Calculated properties

| Compound | Space group | Theory | Result | experiment |
|---|---|---|---|---|
| VO(S2O7)(SO4) | P-1 | r2SCAN+rVV10 | spin splitting between the valence band edges 0.29 eV; opposite-spin conduction band edge above the CBM 1.51 eV | - |
| lanthanum hafnate | P21, monoclinic | HSE06 | calculated VBM–CBM gap 5.88 eV | La2Hf2O7 (amorphous): optical gap 5.18 eV (film, indirect, as-grown, transmittance Tauc plot) |